Calculated properties

* O vacancy in amorphous Ga–Sn–Zn–O with a cation ratio Ga:Sn:Zn of 1:2:4: DD-PBE0 (remark: a learned potential made the glass; leaves out levels buried in the valence band; some of its traps are shallow in r2SCAN, and may ionise in a larger cell) site-to-site spread (SD) of the occupied defect Kohn-Sham eigenvalue, charge state 0 0.38 eV